Computed values

Crystal; Symmetry; System; Functional; Remark; Result
Sr₂MgAu₄Ge₃; #115; point defect Ag_{Au} (site 1 of 3), substituted fraction x = 1/16; TM; doubtful: it includes the strain energy of another functional's geometry; substitution energy 0.3 eV
Li₂CoGeS₄; #7; point defect P_{S} (site 1 of 4), substituted fraction x = 1/16; r2SCAN50; -; "theoretical widest gap near the Fermi level 4.397 eV; theoretical gap between filled and empty levels 4.397 eV; net spin moment of the cell 13 μB; largest spin moment on one atom 2.749 μB"
La₃NPSb(001) slab; #11; 9.2 Å slab; r2SCAN; -; surface energy 0.6 J/m2
MgPtIn; -; (110)-cut slab, ~11 Å thick, outermost In replaced by Ga; HISS+SOC; -; work function 3.9 eV
LaIrAl; #62; neutral point defect Al_{La}, simulation box of 24 atoms; rMS-RPBEl; -; density of states within about 0.4 eV of the Fermi level 0.564 states/eV per atom
Pt₃Te₈; #148; -; PBEsol; without LO-TO splitting; top optical phonon 166 cm-1
CsCl-type TiCo; -; point defect Sc_{Ti}, substituted fraction x = 1/16; r2SCAN; -; "lattice constant a 2.998 Å; mean distance from the doped site to its 8 nearest neighbours 2.658 Å; change in volume per atom 1.029 %"
Ta₄Mn₆NiAu; #164; -; PBEsol; -; "density of states within about 0.4 eV of the Fermi level 0.966 states/eV per atom; shear modulus (Hill average) 117.6 GPa; Young's modulus (Hill average) 307.8 GPa; highest zone-centre vibration of the computed cell 331.0 cm⁻¹; energy of mixing from Ta2Mn3Au and Ta2Mn3Ni in the P63/mmc structure 7.147 meV/atom; Poisson's ratio (Hill average) 0.309"
germanium (Ge); #96; (100)-oriented surface, 14.8 Å slab, dangling bonds saturated with H; PBEsol; -; electron affinity 4.0 eV
MgPb3Sn2S6; P3m1; Cl substituting for S (site 6 of 6), 1 in 18; PET-OMat-S (machine-learned potential); -; substitution energy -0.7 eV
ordered Mo₀.₂₅W₀.₇₅Pt₂; #12; -; r2SCAN; -; "mean distance from W to its 12 nearest neighbours 2.776 Å; mean distance from Mo to its 12 nearest neighbours 2.777 Å"
B19 TiAu(100) slab; #51; 4.6 Å slab; PBEsol+SOC; -; "density of states within about 0.2 eV of the Fermi level 1.316 states/eV per atom; largest spin moment on one atom 0.965 μB; largest orbital moment on one atom, in size 0.020 μB"
Ag₂CdSiSeTe₃(010) slab; #8; 8.8 Å slab; HSE06; -; electron affinity 4.2 eV
Cd4Hg2SSe5; R3; neutral Hg vacancy (site 2 of 2), 24-atom cell; r2SCAN+D3(BJ)-ATM; doubtful: the moment doesn't fit the electron count, so bands are partly filled on this k-mesh; "net spin moment of the cell 1.454 μB; largest spin moment on one atom 0.200 μB"
LaAuO(11-20) slab; #166; 6.1 Å slab; HSE06; -; theoretical smallest direct gap 1.521 eV
Y₅AgZn₂; #69; neutral point defect Zn_{Ag}, simulation box of 32 atoms; r2SCAN; -; density of states within about 0.4 eV of the Fermi level 1.030 states/eV per atom
Pb2SnSTe2; P-3m1; (11-20) surface, 4.4 Å film; LDA; -; electron affinity 3.7 eV
Mn₂VS₄(110) slab; #12; 9.2 Å slab; PBEsol+DMFT; -; "largest lasting moment of a d shell in the paramagnet 4.262 μB; largest instantaneous moment of a d shell 4.338 μB"
trigonal selenium; -; point defect Ag_{Se}, 11.1% Ag-doped; HSE06+D3(BJ); doubtful: a missing or small moment may come from starting with too little spin, or none; theoretical gap between filled and empty levels 0.000 eV
Ca2CdSb2; Pnma; (110) surface, 7.7 Å film; BEEF-vdW; -; ionization energy 4.1 eV
CsTaSBr₄; #5; -; vdW-DF-cx; -; theoretical smallest direct gap 2.018 eV
Mg₂NbN₃; #15; -; MS1; -; volume 12 Å³/atom
ordered Hf₀.₆Ti₀.₄S₀.₄Se₁.₆; #156; -; PBE0; -; "theoretical widest gap near the Fermi level 1.291 eV; theoretical gap between filled and empty levels 1.291 eV"
YSc₃Cu₄; #123; point defect Nb_{Sc} (site 3 of 3), substituted fraction x = 1/12; PET-OMat-S (machine-learned potential); -; substitution energy 1.2 eV
CaCuZnAl(11-20) slab; #160; 8.5 Å slab; HSE06; -; theoretical band gap 0.0 eV
Y₃Pt₂Ga₄; #12; -; PET-OMat-S (machine-learned potential); -; lowest optical phonon at the zone centre (negative if imaginary) 54.94 cm⁻¹
Y₂MnAsO₈(100) slab; #119; 10.6 Å slab; HSE06; -; "mean distance to the nearest neighbour 1.776 Å; distance between the film's outermost nuclei 9.615 Å; shortest distance between two atoms 1.615 Å"
Cr₆GaGe; #200; point defect Zn_{Ga}, substituted fraction x = 1/4; r2SCAN; -; substitution energy 0.8 eV
ordered Ba₀.₅Ca₀.₅Au₅; #47; -; PBEsol; -; density of states within about 0.4 eV of the Fermi level 0.359 states/eV per atom
FeRh2Co; I-4m2; (100) surface, 3.6 Å film; PBEsol; -; work function 4.8 eV
Ga₆As₅N; #157; -; r2SCAN; -; "density 5.470 g/cm³; mean distance to the nearest neighbour 2.244 Å; lattice constant a 6.680 Å; lattice constant c 6.339 Å; mean distance from N to its 4 nearest neighbours 2.013 Å; mean distance from As to its 4 nearest neighbours 2.451 Å"
Y₂Ni₂Te; #187; neutral point defect V_{Ni} (site 1 of 2), simulation box of 35 atoms; r2SCAN; -; density of states within about 0.4 eV of the Fermi level 0.771 states/eV per atom